Task: estimate the r2SCAN+rVV10 result for a single CO molecule on freestanding graphene with a pore formed by removing one six-carbon ring and substituting N for the 6 edge atoms (at the transition state for passing through) (remark: within the noise).
Answer: imag. freq. along the path (fixed sheet) 81 cm-1